YNb2Ru3 (P4/mmm), (1 1 0) surface, 6.7 Å thick film
functional: PET-OMAD-S (machine-learned potential)
specific surface energy: 2.0 J/m2

CoCu2Al (R3m), (11-20) surface, 6.5 Å thick film
functional: hybrid DFT (HSE06)
remark: doubtful: it includes the strain energy of another functional's geometry
specific surface energy: 1.4 J/m2

Nb2Co3Zn2 (R-3m), (0001) surface, 12.6 Å film
functional: DFT (r2SCAN)
specific surface energy: 1.2 J/m2

spodumene (LiAlSi2O6), (0 0 1) surface, 7.4 Å thick film
functional: SevenNet-l3i5 (machine-learned potential)
specific surface energy: 1.4 J/m2

CsYCdBr6 (P312), (11-20) surface, 7.2 Å thick film
functional: r2SCAN+SOC
remark: doubtful: it includes the strain energy of another functional's geometry
specific surface energy: 0.1 J/m2

SrRh2Ga2 (Fddd), (0 1 0) surface, 7.8 Å thick film
functional: DFT-PBEsol
specific surface energy: 1.4 J/m2

Ti2ZnAl (P4/mmm), (110) surface, 3.9 Å film
functional: DFT-PBEsol
specific surface energy: 1.9 J/m2

rocksalt PbS, (1 1 0) surface, 6.3 Å thick film
functional: DFT (LDA)
remark: doubtful: it includes the strain energy of another functional's geometry
specific surface energy: 0.7 J/m2

Pt3PdNi4 (P4mm), (1 1 0) surface, 3.8 Å thick film
functional: EAM (force field)
specific surface energy: 2.3 J/m2

RuIn3 (P42/mnm), (1 0 0) surface, 17.5 Å thick film
functional: DFT (r2SCAN)
specific surface energy: 1.5 J/m2

MgCd2STe2 (Cm), (0 1 0) surface, 4.4 Å thick film
functional: DFT-PBEsol
specific surface energy: 0.3 J/m2

AlB2-type BaGa2, (11-20) surface, 4.4 Å thick film
functional: DFT-PBEsol
specific surface energy: 0.8 J/m2

Pt3Au2Cu4 (C2/m), (1 0 0) surface, 4.0 Å thick film
functional: BEEF-vdW
remark: doubtful: it includes the strain energy of another functional's geometry
specific surface energy: 1.4 J/m2

RaAg2SiSe4 (I222), (0 0 1) surface, 8.4 Å thick film
functional: DFT-PBEsol
specific surface energy: 0.3 J/m2

Al3B2As5 (Imm2), (1 0 0) surface, 7.4 Å thick film
functional: PBEsol+D3
remark: doubtful: it includes the strain energy of another functional's geometry
specific surface energy: 1.0 J/m2

Sc2SbSe (Pmmn), (0 0 1) surface, 13.8 Å thick film
functional: PET-MAD-S 1.6 (machine-learned potential)
specific surface energy: 1.1 J/m2